DFT results

According to HSE06, a (110)-oriented B3 beryllium telluride surface (BeTe-terminated, with BeTe beneath, from the bulk band edges) has an electron affinity of 3.0 eV.